DFT results

| Formula | Space group | Theory | Energy of formation [eV per atom] |
|---|---|---|---|
| MgPd<sub>4</sub>Zn<sub>2</sub>Ga | P4/mmm, No. 123 | r2SCAN+SOC | -0.64 |
| Zr3AgZn2 | P4mm | MACE-MPA-0 (machine-learned potential) | -0.17 |